hydroxylated (101) face of α-cristobalite SiO$_{2}$ with 4.9 OH nm⁻² present as single silanols, band of the Si-O stretch of OH bonded to Si (mixed with the bend of OH bonded to Si; motion of the slab's own bonds; 6 modes per cell) at the reacting site before the step O-H* + SiMe3(NC4H8) → O-SiMe2(NC4H8)* + CH4, 1.6 nm² cell / r2SCAN+rVV10 (remark: such values missed their lab check in r2SCAN+rVV10) / harmonic wavenumber of the band's lowest mode 890 cm-1 / harmonic wavenumber of the band's highest mode 957 cm-1 / harmonic wavenumber (as seen by a field normal to the surface) 924 cm-1 / harmonic wavenumber (as seen by a field parallel to the surface) 911 cm-1
H/Ge(111) at 1 ML coverage (one H atop each surface Ge), band of the bend of GeH bonded to three Ge (8 modes per cell) at the reacting site after the step Ge-H* + Hf(NMe2)4 → Ge-Hf(NMe2)3* + HNMe2, 1.2 nm² cell / r2SCAN+rVV10 (remark: the product may have lower forms) / harmonic wavenumber of the band's lowest mode 560 cm-1 / harmonic wavenumber of the band's highest mode 599 cm-1
Si(100)-(2×1), with one H on each dimer atom, band of the Si-H stretch of SiH bonded to three Si (6 modes per cell) at the reacting site before the step Si-H* + Ru(EtCp)(dmpd) → Si-Ru(EtCp)* + Hdmpd (dmpd = 2,4-dimethylpentadienyl), 1.2 nm² cell / r2SCAN+rVV10 / harmonic wavenumber of the band's lowest mode 2151 cm-1 / harmonic wavenumber of the band's highest mode 2163 cm-1 / harmonic wavenumber (as seen by a field normal to the surface) 2163 cm-1 / harmonic wavenumber (as seen by a field parallel to the surface) 2153 cm-1
adsorbate-free Ru(0001), band of the antisymmetric N-C stretch of CH3 bonded to N (mixed with the rock of CH3 bonded to N; the lower in wavenumber of 2 such; 2 modes per cell) at the reacting site after the step Ta(NMe2)5 → Ta(NMe2)4* + NMe2*, 1.0 nm² cell / r2SCAN+rVV10 (remark: such values missed their lab check in r2SCAN+rVV10; the product may have lower forms) / harmonic wavenumber of the band's lowest mode 1018 cm-1 / harmonic wavenumber of the band's highest mode 1031 cm-1
amorphous InGaZnO$_{4}$ with 6.9 OH/nm², band of the umbrella of CH3 bonded to C (mixed with the wag of CH2 bonded to C and O; 3 modes per cell) at the reacting site after the step O-H* + Si(OEt)4 → O-Si(OEt)3* + EtOH, 1.2 nm² cell / r2SCAN+rVV10 (remark: such values missed their lab check in r2SCAN+rVV10; one small patch, and a learned potential made the glass; the product may have lower forms) / harmonic wavenumber of the band's lowest mode 1377 cm-1 / harmonic wavenumber of the band's highest mode 1400 cm-1
adsorbate-free Al(111), band of the symmetric C-H stretch of CH3 bonded to N (mixed with the antisymmetric C-H stretch of CH3 bonded to N; 8 modes per cell) at the reacting site after the step Hf(NMe2)4 → Hf(NMe2)3* + NMe2*, 1.1 nm² cell / r2SCAN+rVV10 (remark: such values missed their lab check in r2SCAN+rVV10; the product may have lower forms) / harmonic wavenumber of the band's lowest mode 2894 cm-1 / harmonic wavenumber of the band's highest mode 2964 cm-1
amorphous HfO$_{2}$ with 6.7 OH/nm², band of the antisymmetric Hf-O stretch of OH bonded to two Hf (mixed with the bend of OH bonded to two Hf; symmetric Hf-O stretch of OH bonded to two Hf; 2 modes per cell) at the reacting site after the step O-H* + O-HfCl3* → (O)2HfCl2* + HCl (earlier: HfCl4 binds at O-H and loses Cl as HCl), 1.2 nm² cell / r2SCAN+rVV10 (remark: such values missed their lab check in r2SCAN+rVV10; one small patch, and a learned potential made the glass; the product may have lower forms; less sure, as it couples to atoms that were held) / harmonic wavenumber of the band's lowest mode 491 cm-1 / harmonic wavenumber of the band's highest mode 524 cm-1
H-terminated Si$_{0.5}$Ge$_{0.5}$(100)-(2×1) (one H per dimer atom), band of the rock of CH2 bonded to C and N (mixed with the rock of CH3 bonded to C; 2 modes per cell) at the reacting site after the step Si-H* + Hf(NEtMe)4 → Si-Hf(NEtMe)3* + HNEtMe, 1.2 nm² cell / r2SCAN+rVV10 (remark: one random arrangement of the alloy; the product may have lower forms) / harmonic wavenumber of the band's lowest mode 797 cm-1 / harmonic wavenumber of the band's highest mode 809 cm-1